We ran PBEsol on a neutral Ta vacancy in a sheet of TaPdNiTe3 (36-atom cell, from the pure elements) and found that its energy of formation is 3.12 eV.

We ran MACE-MPA-0+D3(BJ) (machine-learned potential) on the (11-20) face of hexagonal rubidium scandium telluride (RbScTe2) in P63/mmc (6.4 Å film) and found that its surface formation energy is 0.60 J/m².

When a neutral Nb vacancy (4-fold site) in Nb3Ge2 in P4/mbm (30-atom cell) is calculated with HISS, the density of states N(E) averaged over approximately EF ± 0.4 eV is 0.342 states/eV per atom.

When a neutral vacant tantalum site (site 3 of 3) in triclinic hafnium tantalum molybdenum carbide (Hf2Ta3Mo3C8) in P1 (32-atom cell) is calculated with PBEsol (remark: doubtful: the cells may differ in a second way, such as a distortion that only some of them made, so their differences needn't come from the stated change), the density of states N(E) averaged over approximately EF ± 0.4 eV is 0.291 states/eV per atom.

When orthorhombic Hf6MnZn5 intermetallic in Immm is calculated with r2SCAN, the E_f is -0.21 eV/atom.

When a neutral Au vacancy (next to 8 Au and 2 Cu) in SrAu11Cu in P-1 (26-atom cell, from the pure elements) is calculated with PBEsol, the energy of formation is 0.97 eV.

When the (100) orthorhombic GaAl4P4As surface in Imm2 (7.8 Å film) is calculated with r2SCAN, the electron affinity (EA) is 4.17 eV.

We ran HSE06 on the (11-20) face of trigonal Ir2Rh7 intermetallic in P-31m (7.0 Å film) (remark: doubtful: it includes the strain energy of another functional's geometry) and found that its surface formation energy is 2.67 J/m².